{"formula": "vacancy on an As site with H incorporated, near the interface of Al₂O₃ on In₀.₅Ga₀.₅As(001) with As termination", "case": "1.1 Å into the In0.5Ga0.5As from interface 1, the upper As-terminated (001) face of In0.5Ga0.5As against Al2O3", "xc": "DFT-HSE06", "remark": "one site in one model", "net spin magnetic moment in charge state +2 [μB]": 0.00, "minimum bond length at the H atom (H–Ga bond), charge state +2 [angstrom]": 1.591, "net atomic charge on the H atom from IAO population analysis, charge state +2 [e]": -0.14}
{"formula": "V_O–N complex near the a-SiO₂/a-InGaZnO₄ interface", "case": "2.2 Å into the amorphous InGaZnO4 from interface 2", "xc": "DFT-HSE06", "remark": "one site in one model; the passivant doesn't stay bonded at the defect", "net spin magnetic moment in charge state +4 [μB]": 1, "minimum bond length at the N atom (N–O bond), charge state +4 [angstrom]": 1.153, "net atomic charge on the N atom from IAO population analysis, charge state +4 [e]": 0.15, "largest local magnetic moment by Hirshfeld analysis, on N, charge state +4 [μB]": 0.59}
{"formula": "arsenic vacancy near the interface between HfO₂ and In-terminated InAs(001)", "case": "5.0 Å into the InAs from interface 1, the upper cation-terminated (001) face of InAs against HfO2, at a site bonded to 4 In", "xc": "DFT-HSE06", "remark": "one site in one model; the defect moves or rebonds away from this site", "net spin magnetic moment in charge state -3 [μB]": 0.00, "shortest In···In separation across the vacancy, charge state -3 [angstrom]": 2.81}
{"formula": "interstitial H near the interface of orthorhombic Hf0.5Zr0.5O2(100) on amorphous SiO2", "case": "1.8 Å into the amorphous SiO2 from interface 1, bonded to 1 O at charge +1, bonded to 1 Si at charge -1", "xc": "DFT-HSE06", "remark": "one site in one model; the H stays a proton, with its electrons on the stack's own atoms", "net spin magnetic moment in charge state 0 [μB]": 1, "minimum bond length at the H atom (H–O bond), charge state 0 [angstrom]": 0.971, "net atomic charge on the H atom from IAO population analysis, charge state 0 [e]": 0.41, "largest local magnetic moment by Hirshfeld analysis, on Hf, charge state 0 [μB]": 0.42}
{"formula": "O vacancy with 2 H added, near the interface between amorphous HfO₂ and the amorphous SiO₂ beneath it (model 2)", "case": "0.3 Å into the amorphous HfO2 from interface 1", "xc": "DFT-HSE06", "remark": "one site in one model; the passivant doesn't stay bonded at the defect", "net spin magnetic moment in charge state +3 [μB]": 1, "largest local magnetic moment by Hirshfeld analysis, on Hf, charge state +3 [μB]": 0.37}
{"formula": "a Ga dangling bond (backed by two As and one O) with Si in place of the Ga near the interface of Al2O3 on Ga-terminated GaAs(001)", "case": "0.5 Å into the GaAs from interface 2, the lower cation-terminated (001) face of GaAs against Al2O3", "xc": "DFT-HSE06", "remark": "one site in one model", "net spin magnetic moment in charge state -1 [μB]": 1, "minimum bond length at the Si atom (Si–As bond), charge state -1 [angstrom]": 2.420, "net atomic charge on the Si atom from IAO population analysis, charge state -1 [e]": 0.07, "largest local magnetic moment by Hirshfeld analysis, on Si, charge state -1 [μB]": 0.50}
{"formula": "a Si dangling bond (backed by three Si) with P in place of the Si near the interface of HfSiO4 on Si(001)", "case": "0.7 Å into the Si from interface 1, the upper (001) face of Si against HfSiO4", "xc": "DFT-HSE06", "remark": "one site in one model", "net spin magnetic moment in charge state 0 [μB]": 0.00, "minimum bond length at the P atom (P–Si bond), charge state 0 [angstrom]": 2.283, "net atomic charge on the P atom from IAO population analysis, charge state 0 [e]": -0.26}
{"formula": "C on Si's site near the interface of nitrided SiO2 on the polar faces of 4H-SiC", "case": "3.2 Å into the 4H-SiC from interface 1, the Si face, (0001), of 4H-SiC against nitrided SiO2, at a site bonded to 4 C", "xc": "DFT-HSE06", "remark": "one site in one model", "net spin magnetic moment in charge state -1 [μB]": 1, "C–C bond length, the shortest bond of the C atom, in charge state -1 [angstrom]": 1.567, "net atomic charge on the C atom from IAO population analysis, charge state -1 [e]": -0.75, "largest local magnetic moment by Hirshfeld analysis, on C, charge state -1 [μB]": 0.51}